tBuNH2 adsorbed on Ru(0001), with a quarter layer of O in hcp hollows (2×2), coverage 0.99 per nm², intact / rev-vdW-DF2 / d_min(N_ads-Ru_surf): 2.26 Å
Hf(NEtMe)4 adsorbed on bare RuO2(110), coverage 0.85 × 10¹⁴ cm⁻², molecular state / r²SCAN+rVV10 (remark: partly dissociated, with a bond stretched by over 18%; the slab's magnetism is unchecked; the slab's magnetism is probably much exaggerated; at best metastable, as a reacted form is lower in r2SCAN+rVV10) / d_min(N_ads-Ru_surf): 2.17 Å / d_min(H_ads-Ru_surf): 2.05 Å / d_min(Hf_ads-O_surf): 2.00 Å / largest change in Hf-N bond length on adsorption: 0.444 Å / largest change in C-N bond length on adsorption: 0.035 Å / largest change in C-H bond length on adsorption: 0.024 Å
NH on the bare RuAl(110) surface, coverage 1.00 × 10¹⁴ cm⁻², molecular state / vdW-DF2 / d_min(N_ads-Ru_surf): 2.10 Å